| Crystal | Case | Functional | Remark | Result |
|---|---|---|---|---|
| an N dangling bond (backed by three Ga) with added F near the interface of SiO2 on the polar faces of GaN | 1.1 Å into the GaN from interface 2, the N face, (000-1), of GaN against SiO2 | HISS | one site in one model; a lower structure may be missing; the passivant doesn't stay bonded at the defect; the defect moves or rebonds away from this site; the same calculation in HSE06 missed its lab check | defect transition level (0/-1) above E_V of GaN 2.36 eV; defect transition level (-1/-2) above E_V of GaN 2.66 eV |
| wurtzite GaN | tin–magnesium complex (Sn_Ga–Mg_Ga), charge 0, atom: N with 2 Ga at 1.93 Å, 1 Sn at 2.01 Å and 1 Mg at 2.06 Å, 2.0 Å from the defect | r²SCAN ΔSCF | such values missed their lab check | N 1s XPS chemical shift relative to the defect-free host -0.18 eV; initial-state term of ΔE_B(N 1s) (defective minus perfect crystal) -0.22 eV; final-state relaxation contribution to the N 1s BE shift from the perfect-lattice value 0.04 eV |
| indium interstitial near the heterointerface of an amorphous Al₂O₃ film on amorphous InGaZn₄O₇ | 4.6 Å into the amorphous Al2O3 from interface 1, bonded to 5 O at charge +3, bonded to 1 Al + 3 O at charge +1 | HSE06 | one site in one model | net spin moment of the cell at charge +3 0.00 μ_B; shortest bond length of the In atom, to O, charge state +3 2.051 Å; IAO charge of the In atom, charge state +3 1.36 e |
| amorphous indium-gallium oxide (2:1 In:Ga) | In atom (bonded to 5 O; to 6 O without the defect; 3.67 Å from the defect) at an O vacancy holding one H (charge -1; as H on metal; the missing O was bonded to 2 In and 2 Ga; nearest metals In at 1.9 Å, Ga at 2.1 Å, In at 2.2 Å, Ga at 2.3 Å and Ga at 3.4 Å) | HSE06 on r²SCAN geometries | such values missed their lab check, which had only other elements; a learned potential made the glass; it may ionize in a larger cell; metals trap two of the electrons, and in HSE06 such forms are almost never as stable as charge +1; includes a lasting rearrangement of the glass | C_Q (e²qQ/h) of ¹¹⁵In 320 MHz |